Calculated properties

IrTe6Br3 (space group R-3c) was studied in r²SCAN+rVV10, where its phonon thermal conductivity κ_ph in the direction where it is highest, from the Boltzmann equation with r2SCAN at 300 K equals 2.18 W/mK.

The (100) surface plane of Y6Te2S (space group P2_1/c) was studied in DFT-r2SCAN, where its vacuum work function equals 2.8 eV.

inverse Heusler Fe2CoSi (space group F-43m) (j: 0.5, double counting: fixed, bands: r2scan, kelvin: 600) was studied in r²SCAN+DMFT at 600 K with J = 0.5 eV and a fixed double counting, where its sensitivity of the electrical resistivity to a factor-of-ten decrease in the assumed scattering rate equals 11 % and its κ_e(600 K) from paramagnetic DMFT equals 10.3 W/mK.

Within r²SCAN, from the optical spectrum, Ti3TaAl2C2 (space group P3m1) is found to have a plasma frequency ω_p of the free electrons of 3.25 eV.

Within linear response in r²SCAN, titanium silicon carbide MAX phase is found to have a dimensionless e-ph coupling constant of 0.37.

Within DFT-HSE06, SrAg2SiTe4 (space group I222) is found to have a theoretical VBM–CBM gap of 0.1 eV.

rock-salt yttrium bismuthide was studied in Eliashberg theory (on r²SCAN's linear response, with PBEsol's spin-orbit correction), where its γ (r2SCAN, with SOC correction if any) equals 0.72 mJ/(mol K²), its anisotropic Migdal–Eliashberg critical temperature T_c (r²SCAN, SOC-corrected where applicable) equals 0.0 K, its dimensionless e-ph coupling constant equals 0.11, its T_c (isotropic Migdal–Eliashberg) equals 0.0 K, its λ × mean-squared phonon energy from r2SCAN (SOC correction included, if any) equals 23 meV² and its ω_log (r2SCAN, with any SOC correction) equals 12.1 meV.

Within DFT-HSE06, AgNb3O8 (space group Ibam) is found to have a theoretical E_g^dir of 3.04 eV.

Within an optimally tuned hybrid, CaMg2P2 (space group P-3m1) is found to have a theoretical VBM–CBM gap of 2.4 eV.

Within DFT-r2SCAN, the (110) surface plane of Ba5Rh6O18 (space group Im-3) (remark: perhaps lowered by a distortion) is found to have a surface energy σ of 0.7 J m-2.

The (110) surface plane of pyrochlore yttrium hafnate was studied in DFT-r2SCAN, where its ionisation energy equals 5.8 eV.

Within DFT-r2SCAN, the (100) surface of ScGaN2 (space group Pmc21) is found to have a surface energy σ of 1.6 J m-2.